First-principles data

At the r2SCAN meta-GGA level, interstitial Li in Mg2As2O7·2H2O (P21/c) shows a relaxation volume Ω_rel of an interstitial lithium atom of 12.1 Å³ and a change in total magnetization of the cell upon insertion of one Li atom of 0.00 μB.
According to r2SCAN meta-GGA, the lithium interstitial (Li_i) in Cr5N6 (P6_3/mcm) has a relaxation volume Ω_rel of an interstitial lithium atom of 5.2 Å³ and a change in total magnetization of the cell upon insertion of one Li atom of 0.03 μB.
According to r2SCAN meta-GGA, the lithium interstitial (Li_i) in scandium oxide (Sc2O3) (R-3c) has a relaxation volume Ω_rel of an interstitial lithium atom of 6.0 Å³ and a change in total magnetization of the cell upon insertion of one Li atom of 0.00 μB.
According to r2SCAN meta-GGA, the lithium interstitial (Li_i) in Ruddlesden-Popper Ba2ZrO4 has a relaxation volume Ω_rel of an interstitial lithium atom of 2.8 Å³ and a change in total magnetization of the cell upon insertion of one Li atom of 0.00 μB.